Simulation summary

| formula | system | method | remark | log10 of the uptake rate on TiSi2(001) over that on SiO2 (150 °C) | log10 of the uptake rate on TiSi2(001) over that on SiO2 (250 °C) | log10 of the uptake rate on TiSi2(001) over that on SiO2 (350 °C) |
|---|---|---|---|---|---|---|
| clean (001) surface of C54-phase TiSi2 compared with an amorphous SiO2 surface bearing 4.1 OH/nm² | initial uptake of dimethylbis(methylcyclopentadienyl)hafnium with no inhibitor, P_prec = 10 Pa | transition-state theory on r2SCAN+rVV10 (no better than guessing on published processes) | this method missed its lab check on sticking probabilities; first steps on ideal surfaces, not a film's selectivity; one patch of a glass that a learned potential made; the slab has a lower form; this approach missed its lab check on selectivity; uptake on TiSi2(001) may be too high | 0.7 | 1.7 | 2.3 |